Calculated properties

PaCI (space group No. 129); HSE06 with spin-orbit coupling; excess of the least direct gap over the band gap by HSE06 with spin-orbit coupling: 0.09 eV; narrowing of HSE06's band gap by spin-orbit coupling: 0.03 eV
TaAgO₃ (space group No. 167); HSE06 with spin-orbit coupling; excess of the least direct gap over the band gap by HSE06 with spin-orbit coupling: 0.01 eV; narrowing of HSE06's band gap by spin-orbit coupling: 0.05 eV
Li2SiAs2 (space group I-42d); HSE06 with spin-orbit coupling; excess of the least direct gap over the band gap by HSE06 with spin-orbit coupling: 0.00 eV; narrowing of HSE06's band gap by spin-orbit coupling: 0.02 eV
Ag₂Lu₂CaS₅ (space group No. 12); HSE06 with spin-orbit coupling; excess of the least direct gap over the band gap by HSE06 with spin-orbit coupling: 0.81 eV; narrowing of HSE06's band gap by spin-orbit coupling: 0.01 eV
K2PtCl4 (space group P4/mmm); HSE06 with spin-orbit coupling; excess of the least direct gap over the band gap by HSE06 with spin-orbit coupling: 0.03 eV; narrowing of HSE06's band gap by spin-orbit coupling: 0.19 eV
PaRbSe₃ (space group No. 221); HSE06 with spin-orbit coupling; excess of the least direct gap over the band gap by HSE06 with spin-orbit coupling: 0.00 eV; narrowing of HSE06's band gap by spin-orbit coupling: 0.33 eV
AuK₂Sb (space group No. 63); HSE06 with spin-orbit coupling; excess of the least direct gap over the band gap by HSE06 with spin-orbit coupling: 0.12 eV; narrowing of HSE06's band gap by spin-orbit coupling: 0.08 eV
BiB₂O₃F₃ (space group No. 1); HSE06 with spin-orbit coupling; excess of the least direct gap over the band gap by HSE06 with spin-orbit coupling: 0.08 eV; narrowing of HSE06's band gap by spin-orbit coupling: 1.14 eV
Nb₃TaHf₄O₁₈ (space group No. 1); HSE06 with spin-orbit coupling; excess of the least direct gap over the band gap by HSE06 with spin-orbit coupling: 0.05 eV; narrowing of HSE06's band gap by spin-orbit coupling: 0.01 eV
Bi₄Pb₂Sb₂Te₁₁ (space group No. 160); HSE06 with spin-orbit coupling; excess of the least direct gap over the band gap by HSE06 with spin-orbit coupling: 0.00 eV; narrowing of HSE06's band gap by spin-orbit coupling: 0.70 eV
Cs3Pb3BiSb2 (space group P3m1); HSE06 with spin-orbit coupling; excess of the least direct gap over the band gap by HSE06 with spin-orbit coupling: 0.00 eV; narrowing of HSE06's band gap by spin-orbit coupling: 0.52 eV
pyrite-type CdS2 (space group Pa-3); HSE06 with spin-orbit coupling; excess of the least direct gap over the band gap by HSE06 with spin-orbit coupling: 0.28 eV; narrowing of HSE06's band gap by spin-orbit coupling: 0.00 eV